First-principles data

With PBE, we obtain for tetragonal LaTiO2S [No. 123] (4 GPa) a change in volume of -2.885 %.
With PBE, we obtain for Pb3SeTe2 [P-3m1] (at 3 GPa) a change in volume of -6.143 %.
Calculations on rhombohedral Rb4PtPdF12 [No. 166] (3 GPa) with PBE yield a change in volume of -12.54 %.
Calculations on trigonal HfSnSe4 [No. 164] (6 GPa) with PBE+D3(BJ) yield a change in volume of -11.51 %.
With PBEsol, we obtain for TlPbI2Br [P4/mmm] (at 3 GPa) a change in volume of -11.04 %.
With PBE, we obtain for stishovite (silicon(IV) oxide) (3 GPa) a change in volume of -1.107 %.
With PBE, we obtain for tetragonal Ba3SnTi2O9 [No. 123] (16 GPa) a change in volume of -8.197 %.
With PBE, we obtain for MgCu2SiO4 [P-3m1] (at 4 GPa) a change in volume of -3.099 %.